Computed values

a mean-field microkinetic model on rev-vdW-DF2 (worse than guessing on published processes) run on thermal ALD of Ir on Ir(111) from Ir(acac)3, then H2O2, doses: 10 Pa for 2 s then 100 Pa for 10 s, with 5 s purges, acac: acetylacetonate (remark: this model missed its lab check; the model has no sink for the precursor's carbon, so any that stays limits growth; no growth of Ir, with solid C favoured; that may be false, as this functional puts deposition too far uphill) finished: net Ir growth per cycle at 100 °C = 0.00 atoms/nm²
a mean-field microkinetic model on rev-vdW-DF2 (worse than guessing on published processes) run on thermal ALD of IrSi on Si-terminated IrSi(011) (axes b < a < c) from Ir(CH2CHCH2)3, then Si3H8, doses: 10 Pa for 2 s then 100 Pa for 10 s, with 5 s purges (remark: this model missed its lab check; growth from the precursor alone may be false; the model has no sink for the precursor's carbon, so any that stays limits growth; no growth of IrSi, with solid SiC favoured; that may be false, as this functional puts deposition too far uphill) finished: net Ir growth per cycle at 100 °C = 0.00 atoms/nm², net Si growth per cycle at 100 °C = 0.00 atoms/nm²